Calculated properties

According to G0W0+BSE, Hf₂TeSeH₂Br₂ in Pm has a median energy of the optical transitions of 5.478 eV.
According to HSE, TiW₄Si₃C₈ in P3m1 (remark: doubtful: it includes the strain energy of another functional's geometry) has a formation energy of 0.33 eV/atom.
At the GGA-PBEsol level, Cs₂SrSnGeSe₄ in Cm shows a mean electron effective mass of 0.39 m_e.
At the HSE level, Mg₅NiIn in P4/mmm (biaxial ε∥ = -0.75%, (001) plane) shows a computed band gap of 0.00 eV.
At the PET-OMat-S (machine-learned potential) level, TiRh₆Ga in P4/mmm shows an elastic constant C44 of 136.4 GPa, a Poisson's ratio (Hill average) of 0.324, a longitudinal speed of sound in a polycrystal of 5.479 km/s, a transverse speed of sound in a polycrystal of 2.793 km/s and an elastic Debye temperature of 384.7 K.
According to PET-OMat-S (machine-learned potential), InB3P3As in Cm has a lowest optical phonon at the zone centre (negative if imaginary) of 69.58 cm⁻¹.
According to PET-MAD-S 1.6 (machine-learned potential), TaIrSi in Pnma has a bulk modulus of 227 GPa.
At the HSE06+D3 level, C₁₈H₄F₄N₄Te₄ in P1̄ shows a density of 2.919 g/cm³, a mean distance to the nearest neighbour of 1.360 Å, a lattice constant a of 4.354 Å, a lattice constant b of 6.927 Å, a lattice constant c of 16.43 Å and a mean distance from the Te site to its 2 nearest neighbours of 2.094 Å.
According to PET-OMat-S (machine-learned potential), CrPt₇ in Fm3̄m has a shear modulus (Hill average) of 55.39 GPa, a Young's modulus (Hill average) of 151.8 GPa, an elastic constant C11 of 239.2 GPa, an elastic constant C12 of 173.3 GPa, an elastic constant C44 of 78.44 GPa and a Poisson's ratio (Hill average) of 0.370.
At the HSE level, tetragonal AgInS₂ (uniaxial strain ∥ [110]: -1%) shows a mean electron effective mass of 0.16 m_e.
According to GGA-PBEsol, FeCo3Pt in P21/m (at 12 GPa) has a volume of 11.1 Å³/atom.
According to rVV10, ZnMnO₂F₂ in Cmmm has a density of states within about 0.2 eV of the Fermi level of 0.544 states/eV per atom, a spin polarisation near the Fermi level of 99.85 %, a shear modulus (Hill average) of 39.74 GPa, a Young's modulus (Hill average) of 106.0 GPa, a largest spin moment on one atom of 2.665 μB and a Poisson's ratio (Hill average) of 0.334.